DFT results

Formula  System  Theory  Ionization potential [eV]
ordered GaSe0.5S0.5  isolated sheet  r²SCAN  6.21
Bi2MnSe4  isolated sheet  HSE06  5.93